Calculations on Ca2 Fe1 O6 Sb1 (P21/m) (at 3 GPa) with DFT-PBE (remark: not the ground state) yield an a of 5.473 Å, a b-axis lattice constant of 7.701 Å, a lattice parameter c of 5.622 Å, a density of 4.958 g/cc, an average nearest-neighbour interatomic distance of 2.057 Å and a minimum distance from Fe to its nearest neighbors of 1.976 Å. With DFT-PBE, we obtain for Ba2ZrTiO6 (P4/mmm) (+1.5% biaxial strain in the (001) plane, other dimensions held) a strain energy of 6.711 meV atom⁻¹ and a half-trace of the in-plane stress tensor (compression negative) of 5.211 GPa. With DFT-PBEsol, we obtain for Au1 In1 O1 (P-42m) (remark: without LO-TO splitting) a highest phonon wavenumber at q = 0 (without LO–TO splitting) of 576 1/cm. With optB86b-vdW, we obtain for C3 Pt2 Si3 Sn2 (P3m1) (+2.4% biaxial strain in the (11-20) plane, other dimensions held) a density of states within about 0.2 eV of the Fermi energy of 0.312 states/eV per atom.